DFT results

* Ga5IrO12Sc2 [P-1]: r²SCAN ρ 6.03 g/cm3, atomization energy per atom 5.50 eV/atom
* MgO3Zn2 [Cc]: r²SCAN ρ 4.76 g/cm3, formation energy with respect to competing phases 33 meV/atom, atomization energy per atom 4.24 eV/atom
* Al4CoMn8Ni3 [P-43m]: r²SCAN ρ 6.35 g/cm3, formation energy with respect to competing phases 37 meV/atom, atomization energy per atom 3.99 eV/atom, Fermi-level density of states 0.48 per eV per atom
* B16Mg7Th [P6/mmm]: r²SCAN ρ 3.87 g/cm3, formation energy with respect to competing phases 100 meV/atom, atomization energy per atom 5.05 eV/atom, Fermi-level density of states 0.20 per eV per atom
* Ca5O8Y2 [C2/m]: r²SCAN ρ 3.80 g/cm3, formation energy with respect to competing phases 62 meV/atom, atomization energy per atom 6.13 eV/atom
* CaGa3NiY [P-4m2]: GGA-PBEsol ρ 5.52 g/cm3, formation energy with respect to competing phases 20 meV/atom, Fermi-level density of states 0.57 per eV per atom
* Ca3PbS4 [C2/m]: r²SCAN ρ 3.93 g/cm3, formation energy with respect to competing phases 16 meV/atom, atomization energy per atom 4.60 eV/atom
* GeNa5O48P12Sb5Sr [P2/m]: r²SCAN ρ 3.68 g/cm3, atomization energy per atom 4.98 eV/atom
* CaMg3O4 [R-3m]: r²SCAN ρ 3.54 g/cm3, formation energy with respect to competing phases 74 meV/atom, atomization energy per atom 5.28 eV/atom
* CsLi2Mo6N39Ti30 [P-3]: r²SCAN ρ 5.65 g/cm3, formation energy with respect to competing phases 49 meV/atom, atomization energy per atom 6.29 eV/atom, Fermi-level density of states 0.33 per eV per atom
* Ca3GeS2Se2 [P31]: r2SCAN+rVV10 ρ 3.56 g/cm3, formation energy with respect to competing phases 39 meV/atom, atomization energy per atom 4.63 eV/atom
* CaGeMnO5 [C2/c]: r2SCAN+U ρ 4.50 g/cm3, formation energy with respect to competing phases 11 meV/atom
* Al2CuN4P [Pmc21]: r²SCAN ρ 4.25 g/cm3, formation energy with respect to competing phases -44 meV/atom, atomization energy per atom 5.20 eV/atom
* CaLa2O6Sn [R-3]: r²SCAN ρ 6.11 g/cm3, formation energy with respect to competing phases 32 meV/atom, atomization energy per atom 6.11 eV/atom
* Al2Ir3Zn2 [I4/mmm]: r²SCAN ρ 13.45 g/cm3, formation energy with respect to competing phases 18 meV/atom, atomization energy per atom 5.22 eV/atom, Fermi-level density of states 0.13 per eV per atom
* Cs4NiPtAs4 [Pnnm]: r²SCAN ρ 5.40 g/cm3, formation energy with respect to competing phases -3 meV/atom, atomization energy per atom 3.06 eV/atom